First-principles data

surface reaction SiH₃Cl* → SiH₃* + Cl* on CoSi (100), Co/Si-terminated, carrying 8.5 Cl per nm² beforehand, surface cell area 1.17 nm²; r²SCAN+rVV10//rev-vdW-DF2 (remark: not checked against measurements; the surface itself rearranges; an adsorbed state may be short-lived; the layer rearranges into a higher form than its reference, and a lower one may exist; the slab's lower magnetic state isn't used); reaction energy (each species adsorbed separately): 1.29 eV
CH₃CHI on PF₃-precovered Ru(0001) (2.9 PF₃/nm²), surface cell area 1.02 nm²; optB88-vdW//rev-vdW-DF2 (remark: the same calculation in rev-vdW-DF2 missed its lab check on clean surfaces; an adsorbed state may be short-lived); formation energy (against CH4(g), HI(g) and H2(g)): 1.76 eV; change in adsorption energy from the clean surface (positive if weaker): -0.24 eV
second intermediate in the aqueous oxidation of the Si-Ge bond of SiF3-Ge(GeH3)3 (a cluster model of SiGe) by peracetic acid, 3 further explicit waters, etchant at 1 mol/L, multistep oxidation; at this point: adduct; B3LYP-D4/C-PCM; Si-Ge distance (bond to the leaving group): 2.425 Å
4H-SiC, Mg–Mg defect pair (Mg_Si–Mg_Si), hk configuration on the Si sublattice, M = 2 μB (q = 0) and 3 μB (q = -1), metastable geometry in the 0 charge state; DD-r²SCAN (remark: may be a broken-symmetry spin state; the spin is unsure); mass-weighted displacement ΔQ between the charge states (0/-1): 0.77 amu^½ Å; largest displacement of an atom between the charge states (0/-1): 0.07 Å
amorphous InGaZnO_x (In/Ga/Zn molar ratio 1/3/2), In atom (with a share of the trapped electrons; neighbours O at 2.07, 2.19 and 2.20 Å; nearest metal Ga at 2.54 Å; 2.72 Å from the defect) at interstitial H (charge -1; as a hydroxyl; nearest metals Ga at 2.4 Å, Ga at 2.7 Å, Ga at 2.7 Å, In at 2.7 Å and In at 2.8 Å); r²SCAN ΔSCF (remark: not checked against measurements; a learned potential made the glass; metals trap two of the electrons, and in HSE06 such forms are almost never as stable as charge +1; without the cell's charged background, about 0.2 eV higher per unit of positive charge); core-level In 3d binding-energy shift (relative to its element's mean in the defect-free film): -0.13 eV
amorphous In-Zn-O with In:Zn = 5:1, O atom (bonded to 1 In and 3 Zn at 1.91 to 2.26 Å), sample 3, generated by quenching, no defect introduced; HSE06 on r²SCAN geometries (remark: such values missed their lab check; a learned potential made the glass); quadrupole coupling C_Q of ¹⁷O: -2.89 MHz
N in place of O at the 180° domain wall on (010) in polar orthorhombic (Pca21) ZrO2, with the tetragonal pattern kept and the polar layers in register, charge -1, defect at (0.25, 0.75, 0.25) of the non-polar parent's cell, 3-fold O site, one defect per 54 Å² of wall; r²SCAN on r²SCAN+rVV10 geometries (remark: not checked against measurements; uncorrected for its images' field, which can attract the wall); size of its energy difference between the two domains: 0.001 eV
Ta₂C in P3̄m1, Au dopant on a Ta site (Au_Ta), chemical potentials bounded by the elemental phases or spontaneous vacancy formation, competing compounds not considered; RPBE on r²SCAN geometries (remark: not checked against measurements); solution energy (Ta-rich, Au from bulk Au): 3.43 eV; solution energy (C-rich, Au from bulk Au): 2.44 eV
otherwise clean InAs(110) surface, reaction Al(CH3)2* → AlCH3* + CH3(g) (desorption of a radical) at a surface As atom, 1.57 nm² surface cell; RPBE//r²SCAN+rVV10 (remark: not checked against measurements); desorption energy: 2.29 eV
clean germanium (001) 2×1 surface under an equibiaxial in-plane strain of −3.0%, neutral N atom on Ge's site, 1.20 nm² surface cell; RPBE//r²SCAN+rVV10 (remark: r2SCAN+rVV10 missed its lab check; may include the trapping of the dopant's carrier); segregation energy from the ninth atomic layer to the top atomic layer (negative if favourable): -1.86 eV; segregation energy from the ninth atomic layer to the third atomic layer (between the dimer rows) (negative if favourable): 0.01 eV; segregation energy from the ninth atomic layer to the fourth atomic layer (between the dimer rows) (negative if favourable): 0.00 eV; segregation energy from the ninth atomic layer to the fourth atomic layer (under a dimer row) (negative if favourable): -0.71 eV; segregation energy from the ninth atomic layer to the sixth atomic layer (negative if favourable): -0.11 eV
Zr in P63/mmc, Al on Zr's site at the prismatic ⟨a⟩ edge dislocation, Burgers vector 1/3⟨11-20⟩, line along [0001], glide plane (1-100), one defect per 10.2 Å of line; PBEsol; distance from Al to its nearest atom (at the core): 2.83 Å; Löwdin charge of Al (at the core): -0.59 e; distance of its best site from the core's centre: 1.7 Å; excess Voronoi volume of its best site in the clean core: -4.2 %
amorphous InGaZnO_x (In/Ga/Zn molar ratio 1/1/2), O atom (bonded to 2 Ga and 1 Zn; 2.91 Å from the defect) at interstitial H (charge -1; as a hydroxyl; nearest metals Zn at 2.4 Å, Zn at 2.5 Å, Zn at 2.5 Å, Ga at 2.5 Å and Zn at 2.9 Å); r²SCAN (remark: such values missed their lab check; a learned potential made the glass; it may ionize in a larger cell; metals trap two of the electrons, and in HSE06 such forms are almost never as stable as charge +1); quadrupole coupling C_Q of ¹⁷O: 5.43 MHz; field-gradient asymmetry η: 0.60
Pd interstitial in a-W₄N, largest-void insertion with ionic relaxation, mean of the per-site values; r²SCAN (remark: a learned potential made the glass); Bader charge of Pd (at the easiest hop's saddle): -0.77 e; Bader volume of Pd (at the easiest hop's saddle): 16.9 Å³; magnetic moment of Pd (at the easiest hop's saddle): 0 μB; distance from Pd to its nearest atom (at the easiest hop's saddle): 2.36 Å
Ti(CH₃)Cl₃* + H* → Ti(CH₃)Cl₂* + HCl* step on Al-terminated Al₃Ti(110) bearing a H precoverage of 17.1 atoms per nm², surface cell area 1.4 nm²; harmonic transition-state theory on optB88-vdW//rev-vdW-DF2 (remark: the same calculation in rev-vdW-DF2 missed its lab check on clean surfaces' barriers; the barrier may be too high, as the path starts above the reactants' lowest state; the surface itself rearranges; the layer rearranges into a higher form than its reference, and a lower one may exist; the search may have missed a lower arrangement of the layer; a lower path, on which other bonds change too, may exist; may be too fast, as any rise to the separated fragments isn't counted); log10 of the forward rate constant in s⁻¹ (200 °C, per site at unit coverages): -13.2; log10 of the forward rate constant in s⁻¹ (300 °C, per site at unit coverages): -8.8; log10 of the forward rate constant in s⁻¹ (400 °C, per site at unit coverages): -5.7
amorphous InGaZnO_x (In/Ga/Zn molar ratio 3/2/1), O atom (bonded to 3 In and 1 Zn; 3.17 Å from the defect) at an O vacancy (charge +2; the missing O was bonded to 2 In and 1 Ga; nearest metals Ga at 2.1 Å, In at 2.4 Å, In at 2.4 Å, In at 3.5 Å and Ga at 3.7 Å); LAK on r²SCAN geometries (remark: such values missed their lab check; a learned potential made the glass); quadrupole coupling C_Q of ¹⁷O: -3.35 MHz
alpha-cristobalite SiO₂ (101) surface carrying 4.9 × 10¹⁴ single silanols/cm², band of the bend of OH bonded to Si (mixed with the bend of OH bonded to Hf and Si; one mode per cell) at the reacting site after the step Hf-O-H* + Ti(OMe)4 → Hf-O-Ti(OMe)3* + MeOH (earlier: HfCl4 binds at O-H and loses Cl as HCl, then H2O replaces the grafted group's Cl with OH, releasing HCl (three times)), cell area 1.6 nm²; rev-vdW-DF2 (remark: not checked against measurements; the product may have lower forms); infrared intensity (per cell, field normal to the surface): 130 km/mol
MoP(PF₃) adsorbate on the mixed molybdenum/nitrogen termination of beta-Mo₂N(001); RPBE//rev-vdW-DF2 (remark: the same calculation in rev-vdW-DF2 missed its lab check); formation energy (against Mo(s), HF(g), PH3(g) and H2(g)): -2.02 eV
α-AlF₃ (011̄2) surface with one additional AlF₃ unit on it, reaction Al(DME)* + 3 F* → AlF3(DME)(g) (DME = 1,2-dimethoxyethane) at the added Al atom (originally bonded to 5 F), 1.92 nm² surface cell; r²SCAN+rVV10 (remark: not checked against measurements; a state may be metastable); desorption energy of the etch product: 3.83 eV
NbC in Fm3̄m, N interstitial (Nᵢ), energetically most favorable site, gaseous N₂ as the N reservoir; r²SCAN+rVV10 on rescaled r²SCAN geometries (remark: not checked against measurements; the defect's cell may have distorted, which slightly raises its energy); solution energy (without zero-point energy): 3.56 eV; solution energy (with zero-point energy from r2SCAN): 3.62 eV
gaseous FeH(CO), name: carbonylhydridoiron; G0W0@ωB97X-D3(BJ)//ωB97X-D3(BJ) (remark: not checked against measurements); binding energy of occupied level 1 (counted from the highest, with levels of like energy grouped): 8.1 eV; binding energy of occupied level 2 (counted from the highest, with levels of like energy grouped): 9.4 eV; binding energy of occupied level 3 (counted from the highest, with levels of like energy grouped): 9.8 eV; binding energy of occupied level 4 (counted from the highest, with levels of like energy grouped): 10.4 eV; binding energy of occupied level 5 (counted from the highest, with levels of like energy grouped): 10.6 eV; binding energy of occupied level 6 (counted from the highest, with levels of like energy grouped): 11.9 eV
diamond (C), Mg–H defect pair (Mg_C–Hᵢ), minimum-energy configuration at every charge state; HSE06; lowest principal value of the elastic dipole (positive if it expands the crystal) (charge 0): 26.7 eV; middle principal value of the elastic dipole (positive if it expands the crystal) (charge 0): 40.3 eV; highest principal value of the elastic dipole (positive if it expands the crystal) (charge 0): 44.5 eV
hydroxylated wurtzite-phase ZnO(101̄0) carrying 3.0 terminal and 3.0 bridging OH with 3.0 co-adsorbed H₂O per nm², adsorbed product of the step O-H* + SiH2(NEt2)2 → O-SiH2(NEt2)* + HNEt2, surface coverage 0.75 nm⁻²; r²SCAN on r²SCAN+rVV10 geometries (remark: the product may have lower forms); shift of the vacuum level by the adsorbate (relative to the adsorbate-free surface): 0.10 eV
HfZrO4 in Pc, Rh on Hf's site, net spin 1 μB at charge -4 and 0 μB at charge -5, in a metastable form at charge -5; HISS + one-dimensional multiphonon theory with HSE06 coupling (remark: it has rearranged away from the named sites; one charge is never the lowest (negative U); the repulsion is overstated; such values missed their lab check badly, and real capture can be far faster); direct multiphonon capture cross-section at 300 K (electron capture at charge -4): 1.5e-23 cm²
HfSiO4 in I41/amd, Al on Si's site next to N on O's site, charge +3, spin 1/2, about C1 symmetry, nucleus: Al with 4 O at 1.70 to 1.81 Å, part of the defect, 2.91 Å from the atom with the most spin; PBEsol on HSE06 geometries (remark: the isotropic part lacks core polarization); isotropic ²⁷Al hyperfine coupling a: -0.43 MHz; axial ²⁷Al hyperfine coupling b (A∥ = a + 2b): 0.68 MHz
otherwise clean GaN(101̄0) surface, reaction GaCl3(g) + NH2* → NH(GaCl2)* + HCl(g) (exchange with a surface group; the two bonds swap partners) at a surface Ga atom, H bonded to a neighbouring N, A = 1.32 nm² per cell; r²SCAN+rVV10 (remark: the saddle covers only part of the step); zero-point correction to the activation barrier (from the adsorbed state): -0.04 eV; zero-point correction to the transition-state energy (relative to the separated reactants): 0.05 eV
Si(111), with one OH on each top Si atom, ordered monolayer of the silanetriol C12H28O3Si (O-H* + R-Si(OH)3 → O-Si(OH)2R* + H2O, R = dodecyl); rev-vdW-DF2 (remark: not checked against measurements; the silanes aren't cross-linked; a small difference, which magnifies errors); reaction energy per added molecule (on going from 3.13 to 3.91 per nm², negative if favourable): -1.3 eV
Nb₄N₃ in I4/mmm, vacancy-mediated Ga diffusion, Nb-site substitutional–vacancy pair, vacancy also on the Nb site; optB86b-vdW on r²SCAN geometries (remark: not checked against measurements); solute-vacancy binding energy (positive if they attract): 0.39 eV
SiH₃CH₃* → SiH₂CH₃* + H* on the Ni-terminated (100) surface of δ-Ni₂Si (b < a < c setting) with 2.9 PF₃/nm² preadsorbed, surface cell area 1.05 nm²; harmonic transition-state theory on r²SCAN+rVV10//rev-vdW-DF2 (remark: the same calculation in rev-vdW-DF2 missed its lab check on clean surfaces' barriers; it may split as it lands; the layer rearranges into a higher form than its reference, and a lower one may exist); log10 of the forward rate constant in s⁻¹ (200 °C): 10.8; log10 of the forward rate constant in s⁻¹ (300 °C): 11.3; log10 of the forward rate constant in s⁻¹ (400 °C): 11.6
H-decorated V_O near the interface between the (100) face of orthorhombic Hf₀.₅Zr₀.₅O₂ and amorphous SiO₂, 0.3 Å deep in the o-phase Hf₀.₅Zr₀.₅O₂, relative to interface 2; r²SCAN (remark: one site in one model; the defect moves or rebonds away from this site; the passivant doesn't stay bonded at the defect; includes a wider rearrangement of the stack; its depth differs with its charge; not checked against measurements); binding energy (positive if bound) relative to interstitial H 2.8 Å into the amorphous SiO2 (Fermi level at mid-gap of orthorhombic Hf0.5Zr0.5O2): 0.17 eV
Ta₄N₅ in I4/m, B bound to the N vacancy, minimum-energy site among the crystallographically distinct N positions; r²SCAN+rVV10 on rescaled r²SCAN geometries (remark: not checked against measurements); log10 of the vacancies per host atom needed to trap half of the B (100 °C): -50.6; log10 of the vacancies per host atom needed to trap half of the B (400 °C): -28.0; log10 of the vacancies per host atom needed to trap half of the B (800 °C): -17.5
Ti₅Si₃ in P6₃/mcm, Ge dopant on a Ti site (Ge_Ti), most favorable crystallographically distinct site, rich conditions limited only by the pure elements or spontaneous vacancies, no other intermetallics or compounds included; RPBE on r²SCAN geometries (remark: not checked against measurements); solution energy (Ti-rich, Ge from bulk Ge): 2.09 eV; solution energy (Si-rich, Ge from bulk Ge): 0.89 eV
antiferrodistortive SrTiO₃, Co dopant on a Ti site (Co_Ti), total magnetic moment 3 μB for q = 0 and 4 μB for q = -1, metastable configuration at q = 0; HSE06 (remark: depends on the cell's size; may include a distortion of the host itself; from an extrapolated curve; such barriers missed their lab check, and real ones can be far lower); Marcus capture barrier (electron capture at charge 0): 0.45 eV; classical capture barrier from the configuration-coordinate curves (hole capture at charge -1): 0.08 eV; Marcus capture barrier (hole capture at charge -1): 0.08 eV